Calculated properties

pristine monoclinic ZrO2(-111), C atom (in C12H10Co2O6; bonded to 3 C and Co) of reacted dicobalt hexacarbonyl tert-butylacetylene (rearranged), adsorbed at an areal density of 0.75/nm²
functional: PBEsol ΔSCF on r²SCAN+rVV10 geometries
remark: not checked against measurements; other products may be lower
core-level C 1s binding-energy shift (relative to C bonded to 2 C and 2 Co in gaseous CCTBA): -0.17 eV

amorphous SiO2 surface at a coverage of 4.1 OH per nm², C atom (in a molecule with no bond to the surface; bonded to 3 H and C; 2.9 Å above the adsorbate-free surface's top heavy atom) of intact adsorbed (3-aminopropyl)triethoxysilane, adsorbed at an areal density of 0.69/nm²
functional: HSE06 ΔSCF on r²SCAN+rVV10 geometries
remark: not checked against measurements; one small patch, and a learned potential made the glass; the surface is metastable, as it has a lower form
core-level C 1s binding-energy shift (relative to C bonded to 3 H and C in gaseous APTES): 0.87 eV

bare TiSi2 (001) substrate (C54 phase), C atom (bonded to 2 H, N and C; one of 6 alike) of intact adsorbed Ta(NtBu)(NEt2)3, adsorbed at an areal density of 0.64/nm²
functional: r²SCAN ΔSCF on r²SCAN+rVV10 geometries
remark: not checked against measurements; the thin slab distorts; the surface is metastable, as it has a lower form; partly dissociated, with a bond stretched by over 18%; at best metastable, as a reacted form is lower; a bond of the surface opens
core-level C 1s binding-energy shift (relative to C bonded to 2 H, N and C in gaseous Ta(NtBu)(NEt2)3, a mean over 6 such atoms, after adding the adsorbate-free surface's work function): -1.45 eV
initial-state part of the C 1s shift (relative to C bonded to 2 H, N and C in gaseous Ta(NtBu)(NEt2)3, a mean over 6 such atoms, after adding the adsorbate-free surface's work function): 0.40 eV
final-state (screening) part of the C 1s shift (relative to C bonded to 2 H, N and C in gaseous Ta(NtBu)(NEt2)3, a mean over 6 such atoms, after adding the adsorbate-free surface's work function): -1.85 eV

adsorbate-free Ge(100) with buckled Ge-Ge dimers in a p(2×2) arrangement, C atom (in C6H18N3Sn; bonded to 3 H and N; one of 6 alike) of reacted Sn(NMe2)4 (split into C6H18N3Sn (on Ge) and C2H6N (on Ge)), adsorbed at an areal density of 0.78/nm²
functional: PBEsol ΔSCF on r²SCAN+rVV10 geometries
remark: not checked against measurements; other products may be lower
carbon 1s binding energy minus that of carbon bonded to 3 hydrogen atoms and one nitrogen atom in gaseous Sn(NMe2)4: -0.64 eV

am-HfO2 with a surface F concentration of 6.7 at./nm², C atom (bonded to 3 H and Si; one of 3 alike) of intact adsorbed SiHMe3, adsorbed at an areal density of 0.84/nm²
functional: r²SCAN ΔSCF on r²SCAN+rVV10 geometries
remark: not checked against measurements; one small patch, and a learned potential made the glass; the surface is metastable, as it has a lower form
core-level C 1s binding-energy shift (relative to C bonded to 3 H and Si in gaseous SiHMe3): -0.04 eV
initial-state part of the C 1s shift (relative to C bonded to 3 H and Si in gaseous SiHMe3): 1.15 eV
final-state (screening) part of the C 1s shift (relative to C bonded to 3 H and Si in gaseous SiHMe3): -1.19 eV

Mo(110)-(2×1) with 0.5 ML of O in threefold hollow sites, C atom (bonded to 3 H and C; one of 2 alike) of intact adsorbed iPrOH, adsorbed at an areal density of 0.89/nm²
functional: r²SCAN ΔSCF on r²SCAN+rVV10 geometries
remark: not checked against measurements; the hole is probably overscreened in this small cell
core-level C 1s binding-energy shift (relative to C bonded to 3 H and C in gaseous iPrOH, a mean over 2 such atoms, after adding the adsorbate-free surface's work function): -0.17 eV
final-state (screening) part of the C 1s shift (relative to C bonded to 3 H and C in gaseous iPrOH, a mean over 2 such atoms, after adding the adsorbate-free surface's work function): -1.59 eV

uncovered (111) face of copper, C atom (bonded to H and 2 C, and to Cu of the surface; one of 4 alike) of intact adsorbed CpH, adsorbed at an areal density of 1.14/nm²
functional: RPBE ΔSCF on r²SCAN+rVV10 geometries
remark: not checked against measurements
core-level C 1s binding-energy shift (relative to C bonded to H and 2 C in gaseous CpH, a mean over 4 such atoms, after adding the adsorbate-free surface's work function): -1.46 eV

pristine (10-10)-oriented slab of wurtzite-phase ZnO, C atom (in C2H6N; bonded to 3 H and N; one of 4 alike) of the adsorbed product of the step Hf(NMe2)3* → Hf(NMe2)2* + NMe2* (earlier: Hf(NMe2)4 dissociates at its bond to NMe2), adsorbed at an areal density of 0.75/nm²
functional: r²SCAN ΔSCF on r²SCAN+rVV10 geometries
remark: not checked against measurements; bonds had lengthened beforehand, which the equation doesn't show; the product may have lower forms
C 1s CLS referenced to C bonded to 3 H and N in free Hf(NMe2)4, average of 8 like atoms: -0.28 eV
initial-state C 1s binding energy shift vs. C bonded to 3 H and N in gas-phase Hf(NMe2)4, mean of 8 such atoms: 1.01 eV
screening contribution to the C 1s CLS relative to gas-phase TDMAHf (C bonded to 3 H and N, averaged over 8 such atoms): -1.29 eV